Calculated properties

At the PBEsol level, an atomically thin sheet of zirconium(IV) telluride (ZrTe$_2$) (-0.5% uniaxial strain along the shortest lattice vector) shows a D(E) averaged from about 0.2 eV below to about 0.2 eV above E$_F$ of 0.314 states/eV per atom, a strain energy per atom of 0.068 meV atom⁻¹ and a uniaxial membrane stress (negative in compression) of -0.218 N/m.
At the PET-MAD-S 1.6 (machine-learned potential) level, HfAuGe (hafnium gold germanide) [I4/mmm, No. 139] shows a cell volume per atom of 18.0 A^3/atom.
At the PBE level, the La-Ni-Sn compound LaNi$_2$Sn$_2$ [I4/mmm, No. 139] shows a cell volume per atom of 21.7 A^3/atom.
At the r2SCAN level, an atomically thin sheet of ordered W$_{0.5}$Mo$_{0.5}$O$_3$ (remark: doubtful) shows an electron affinity (EA) of 7.51 eV.